First-principles data

[DFT (r2SCAN)] amorphous InGaZnO4 of low density (4.75 g/cm³), O atom (bonded to 2 Ga and 1 Zn; 2.92 Å from the defect) at interstitial H (charge -1; as a hydroxyl; nearest metals Ga at 2.4 Å, Zn at 2.6 Å, In at 2.6 Å, Ga at 3.0 Å and Ga at 3.1 Å) (remark: not checked against measurements; a learned potential made the glass; metals trap two of the electrons, and in HSE06 such forms are almost never as stable as charge +1; includes a lasting rearrangement of the glass; without the cell's charged background, about 0.2 eV higher per unit of positive charge; with the core hole its sign may differ): O 1s BE shift (initial state only) vs. mean O BE of the defect-free film = 0.44 eV, change in the atom's initial-state O 1s binding energy on introducing the defect = 0.79 eV